HSE06 on r2SCAN geometries predicts that an H atom (neighbours Ga at 1.67 Å (which has 5 O), Zn at 1.75 Å (4 O); nearest O at 2.42 and 2.44 Å) at interstitial H (charge -1; as H on metal; nearest metals Ga at 1.7 Å, Zn at 1.8 Å, Ga at 2.2 Å, Zn at 3.0 Å and Ga at 3.1 Å) in amorphous Ga-Zn-O with Ga:Zn = 2:1 (remark: such values missed their lab check, which had only other elements; a learned potential made the glass; usually not the lowest form at this charge) has a quadrupole coupling C_Q of ²H of 0.083 MHz and a field-gradient asymmetry η of 0.23.
ωB97M-V/SMD//B3LYP-D4 with no outer waters gives [TiO(C2H4O2)(OH)2]²⁻ dissolved in water (distorted square pyramidal, singlet, ligand bound by 2 alcohol O; ligand, in any protonation state: ethylene glycol) an intrinsic atomic orbital charge on Ti of 1.36 e, an intrinsic atomic orbital charge on the ethylene glycol ligand of -1.24 e, a mean intrinsic atomic orbital charge per hydroxide ligand of -0.60 e, an intrinsic atomic orbital charge on the oxo ligand of -0.92 e and an intrinsic atomic orbital charge on the most positive H of 0.372 e.
RPBE//rev-vdW-DF2 predicts that the reaction Ni(tmeda)Cl2(g) + BH3(g) → Ni(s) + BHCl2(g) + 2 C2H2(g) + 2 HCN(g) + 6 H2(g) (tmeda: tetramethylethylenediamine) (remark: this method missed its lab check, putting depositions too far uphill) has an electronic reaction energy of 7.02 eV, a reaction free energy with each gas at 1 bar (200 °C) of -0.86 eV, a reaction free energy with each gas at 1 bar (300 °C) of -2.18 eV and a reaction free energy with each gas at 1 bar (400 °C) of -3.51 eV.
r2SCAN gives AlN in F-43m (under (111)[11-2] shear, all other stress components relaxed) a shear modulus (at small strain) of 93 GPa.
rev-vdW-DF2 predicts that the reaction CH3CH(CH3)OH* → CH3C(CH3)OH* + H* on Mo(110) precovered with 2.9 (CH3)3CN per nm² (1.75 nm² cell) (remark: this method missed its lab check on clean surfaces' barriers) has an activation barrier from the adsorbed reactant of 1.30 eV and an energy of the transition state relative to the gas-phase reactant of 0.84 eV.
r2SCAN+rVV10 gives Ni_5/F-TiN(111) (full F layer on the next N sites) (unreacted on the surface) (remark: this method missed its lab check; a larger cell may hold a lower, longer shape; rests on an intact structure that is metastable against reacting with the surface; an idealized termination; the flat form isn't level) an energy of the heaped or upright form less the flat-lying form of -0.69 eV.
DD-r2SCAN gives Ta(Hf)-Al(Zr) in ordered Hf0.5Zr0.5O2 in Pc (chemically ordered alloy, most stable configuration at every charge state) (remark: its two charges lie on unlike sites or axes; not checked against measurements) a transition level above valence band (0/-1) of 5.27 eV, a pressure coefficient of the transition level's height above the valence band (0/-1) of 10 meV/GPa and a pressure coefficient of the transition level's depth below the conduction band (0/-1) of 3 meV/GPa.
r2SCAN+rVV10 gives the band of the rock of CH3 bonded to Al (the higher in wavenumber of 2 such; 2 modes per cell) at the reacting site after the step O-SiMe3* + AlMe3 → O-AlMe2* + SiMe4 (earlier: SiMe3(NMe2) binds at O-H and loses NMe2 as HNMe2) on hydroxylated α-Al2O3(0001) (15.3 bridging OH/nm²) (slab model with a cell area of 1.4 nm²) (remark: not checked against measurements; the product may have lower forms) an infrared intensity (per cell, field normal to the surface) of 17 km/mol.
HISS gives Zn on Si's site in zinc-blende SiGe in F-43m (an ordered alloy, net spin 2 μB at charge 0 and 1 μB at charge -1) (remark: the spin is unsure; such values missed their lab check) a relaxation energy (charge 0, from the geometry of charge -1) of 0.03 eV, a Huang Rhys factor (charge 0, from the geometry of charge -1) of 1.9, an effective phonon energy (charge 0, along the 0/-1 configuration coordinate) of 16 meV, a relaxation energy (charge -1, from the geometry of charge 0) of 0.13 eV, a Huang Rhys factor (charge -1, from the geometry of charge 0) of 6.4 and an effective phonon energy (charge -1, along the 0/-1 configuration coordinate) of 21 meV.
binary-encounter-Bethe (BEB) theory on G0W0 levels//ωB97X-D3(BJ) gives gaseous BMe2(NMe2) (name: (dimethylamino)dimethylborane) (remark: not checked against measurements) a total electron-impact ionization cross section at 10 eV of 0.0890 Å², a total electron-impact ionization cross section at 12 eV of 0.493 Å², a total electron-impact ionization cross section at 15 eV of 1.99 Å², a total electron-impact ionization cross section at 20 eV of 5.89 Å², a total electron-impact ionization cross section at 30 eV of 11.5 Å² and a total electron-impact ionization cross section at 50 eV of 16.1 Å².
r2SCAN+rVV10//rev-vdW-DF2 predicts that Ti(CH3)Cl3 adsorbed on the Al-terminated Al3Ti(110) surface precovered with 17.1 Al atoms/nm² (periodic surface cell of 1.4 square nanometres) (remark: the same calculation in rev-vdW-DF2 missed its lab check on clean surfaces) has an adsorption energy (negative if bound) of -0.43 eV.
r2SCAN+rVV10 on rescaled rev-vdW-DF2 geometries predicts that the CsCl-type RuSi(110) slab with one H-for-Ru substitution 4.2 Å below its Ru/Si-terminated surface (H at the vacancy edge, cost of creating the vacancy included) (remark: the same calculation in rev-vdW-DF2 missed its lab check on pure metals) has a substitution energy (H taken from gaseous ½ H2, Ru returned to solid Ru) of 3.01 eV.